Simulation summary

Q: What does PBEsol give for α-Zn3P2 in P42/nmc (-1% biaxial strain in the (100) plane)?
A: The calculated minimum vertical band gap is 0.184 eV.
As measured, unstrained Zn3P2 (tetragonal, P42/nmc) has a band gap of 1.5 eV (direct).

Q: What does PBE0@PBE give for ordered Ga0.5Al0.5N in Cm, no. 8 (-1% biaxial strain parallel to (100))?
A: The calculated minimum vertical band gap is 5.060 eV.